First-principles data

## zirconium tantalum technetium carbide (Zr₃TaTc₄C₄) in Pma2, (0 0 1)-oriented surface
GGA-PBEsol results
surface energy γ: 1.90 J/m²

## Ti₂GeWN₆ in Cc
r2SCAN meta-GGA results
net spin moment: 0.00 μ_B/atom

## GeS2 in F222
r2SCAN meta-GGA results
net spin moment: 0.00 μ_B/atom

## calcium carbonate (CaCO₃) in Pnma
r2SCAN meta-GGA results
heat of formation: -2.15 eV per atom
measured: formation enthalpy -1207.1 kJ/mol, or -2.5022 eV/atom (aragonite)

## rhodium molybdenum telluride (RhMo₂Te₄) in P6₃/mmc
r2SCAN+rVV10 results
largest atomic magnetic moment: 0.82 μB
saturation magnetization: 0.00 T
magnitude of the spin polarization at the Fermi level: 0.00 %
lowest energy among non-FM spin configurations, referenced to FM: -16 meV per magnetic atom

## Ru2WReO8 in Pnn2, (101) surface
r2SCAN meta-GGA results
surface energy γ: 1.61 J/m²

## vanadium tungsten silicide (VWSi₂) in Pmma
r2SCAN meta-GGA results
volume per atom: 13.7 Å³/atom

## rhodium gold antimonide (RhAu₃Sb₂) in P1
r2SCAN+rVV10 results
net spin moment: 0.00 μ_B/atom

## rhodium zinc arsenide (RhZn₃As₃) in P2₁
r2SCAN+rVV10 results
net spin moment: 0.00 μ_B/atom

## NiCoRuO4 in Imma, double counting: fixed, bands: pbesol, kelvin: 600
PBEsol+DMFT at 600 K with a fixed double counting, paramagnetic results
DMFT spectral gap in the paramagnetic state: 0.2 eV
maximum single-axis long-lived local moment of the paramagnetic phase from DMFT: 2.77 μB
largest DMFT instantaneous on-site magnetic moment (z component): 2.81 μB

## chromium gallium germanide (Cr₂GaGe) in Cmcm
r2SCAN meta-GGA results
calculated bandgap energy: 0.00 eV

## Ba₂WPN₅ in R3m
r2SCAN meta-GGA results
heat of formation: -0.85 eV per atom

## CdZnGe2As4 in I-4
r2SCAN meta-GGA results
net spin moment: 0.00 μ_B/atom

## gallium borate (GaBO₃) in C2/m
r2SCAN meta-GGA results
net spin moment: 0.00 μ_B/atom

## NiFeHTeO₆ in P1
r2SCAN+U results
K0: 142 GPa

## RbLu(SO4)2 in P2/c
r2SCAN meta-GGA results
heat of formation: -2.25 eV per atom